Task: estimate the PET-OMat-S (machine-learned potential) result for the (111) facet of L12 Pt₃Fe (8.9 Å thin film) (remark: not the ground state).
Answer: γ_surf 1.6 J/m2

Task: estimate the HSE06+D3(BJ) result for a freestanding sheet of Sn₂GeTe₃Se₃.
Answer: computed band gap E_g 0.0 eV

Q: What does PBE give for neutral antisite Nb on the Mo sublattice (Nb(Mo)) in NbMoSe₄ (Cm, #8) (supercell size: 36 atoms) (remark: doubtful)?
A: The electronic density of states near the Fermi level (within about 0.4 eV) is 0.493 states/eV per atom.

Task: estimate the HSE06@PBE result for the (001) facet of rock-salt NaF (Fm-3m, #225) (11.6 Å thin film).
Answer: ionization potential 8.6 eV

Task: estimate the PBE+SOC result for a freestanding sheet of VMo₂ReS₈.
Answer: electron affinity 4.5 eV

Q: What does PET-MAD-S 1.6 (machine-learned potential) give for Ag₃In₄Sb (Pm, #6)?
A: The V/N is 24 Å³ per atom.

Task: estimate the PBEsol result for InCu₃O₂ (R-3m, #166).
Answer: V/N 15 Å³ per atom

Task: estimate the r2SCAN result for a (100)-oriented slab of Ba₂PdO₃ (approximately 10 Å thick, with Ca on the outermost Ba sites).
Answer: computed band gap E_g 0.0 eV